DFT results

Within MACE-MPA-0 (machine-learned potential), Sn2CoFe (space group P6/mmm) (+1.2% (0001) biaxial strain) is found to have an energy relative to the unstrained cell of 4.265 meV/atom and a mean in-plane stress, positive in tension of 3.164 GPa.

Pb2GeSiO8 (space group Cmm2) (+1.5% (010) biaxial strain) was studied in DFT-PBEsol, where its energy relative to the unstrained cell equals 7.312 meV/atom and its mean in-plane stress, positive in tension equals 6.756 GPa.

beta-Ge3N4 (space group P6_3/m) (-0.5% (0001) biaxial strain) was studied in DFT-PBE, where its energy relative to the unstrained cell equals 0.975 meV/atom and its mean in-plane stress, positive in tension equals -1.976 GPa.

Within DFT-PBEsol, TiZrSi2 (space group Pmn2_1) (uniaxially strained by -3% along [010]) is found to have an energy relative to the unstrained cell of 8.455 meV/atom and a uniaxial stress, positive in tension of -5.610 GPa.

Within DFT-r2SCAN, B1 KF (+2.4% biaxial strain in (001), no Poisson relaxation) is found to have an energy relative to the unstrained cell of 4.420 meV/atom and a mean in-plane stress, positive in tension of 1.882 GPa.

Within DFT-PBEsol, Pd6TaSc (space group P4/mmm) (uniaxially strained by +1.5% along [001]) is found to have an energy relative to the unstrained cell of 1.971 meV/atom and a uniaxial stress, positive in tension of 3.063 GPa.

VHfO4 (space group Cmmm) (+3% (001) biaxial strain) was studied in DFT-PBEsol (remark: doubtful), where its energy relative to the unstrained cell equals 18.94 meV/atom.

MoWSe4 (space group P-6m2) (+3.6% (0001) biaxial strain) was studied in SevenNet-0+D3(BJ) (machine-learned potential), where its energy relative to the unstrained cell equals 33.49 meV/atom and its mean in-plane stress, positive in tension equals 7.167 GPa.